Computed values

cubic CsPbCl3 (Pm-3m) by r2SCAN → Poisson's ratio (Hill average) 0.315, longitudinal speed of sound in a polycrystal 3.103 km/s, transverse speed of sound in a polycrystal 1.611 km/s, elastic Debye temperature 161.9 K; vs measured: Poisson's ratio 0.373 (cubic perovskite, 323 K, Hill average of single-crystal constants, pulse ultrasonic elastic constants), longitudinal speed of sound 2.594 km/s (cubic perovskite, 323 K, isotropic Hill average from single-crystal constants, pulse ultrasonic elastic constants), transverse speed of sound 1.166 km/s (cubic perovskite, 323 K, isotropic Hill average from single-crystal constants, pulse ultrasonic elastic constants), Debye temperature 119 K (cubic perovskite, 323 K, from elastic constants, from Hill average velocities, pulse ultrasonic elastic constants)
VB2 (R-3m) by r2SCAN → formation energy -0.67 eV per atom; vs measured: VB2 (P6/mmm): formation enthalpy -203.67 kJ/mol (298 K)
Zn3Cd2SeSTe3 (Cm) by r2SCAN → volume 27.9 Å³ per atom
HfPt2S2Se4 (P3m1), -0.8% biaxial strain in the (0001) plane by rev-vdW-DF2 (remark: doubtful: the gap is so narrow that the bands may be crossed or inverted) → calculated smallest direct gap 0.837 eV
Ga2In3AsSb4 (Imm2) by r2SCAN → volume 31.3 Å³ per atom
Ti2HfBa3O9 (Amm2) by HSE06 → calculated band gap 4.03 eV
ZrHf3O8 (Cm) by SevenNet-0+D3(BJ) (machine-learned potential) → formation energy -3.51 eV per atom
Pd3Co3FeMn (P4mm), using the MnFeCo3Ni3 cell parameters by PBEsol → density of states within about 0.2 eV of the Fermi level 1.152 states/eV per atom, spin polarisation near the Fermi level 24.33 %, largest spin moment on one atom 2.753 μB
InSc2Se (R-3m) by PBEsol → elastic Debye temperature 316.4 K
Sn3In3Cu4 (P3m1) by PBEsol → formation energy -0.02 eV per atom
IrAgCu2 (P2/m) by PBEsol+SOC → density of states within about 0.2 eV of the Fermi level 0.642 states/eV per atom
Cu2Sc2GeSiSb2 (P-4m2) by HSE06 → lowest optical phonon at the zone centre (negative if imaginary) 72.45 cm⁻¹
SnMgO2 (Imma) by HSE06+D3 → calculated smallest direct gap 2.748 eV
CdB2O4 (I4/m) by HSE06 → calculated smallest direct gap 5.231 eV, hole mass (harmonic mean over directions) 1.573 m_e
Al2Ga3SbN3As3 (P31m) by r2SCAN → volume 17.4 Å³ per atom
YLaO3 (P2/c) by r2SCAN (remark: doubtful: it includes the strain energy of another functional's geometry) → formation energy -3.80 eV per atom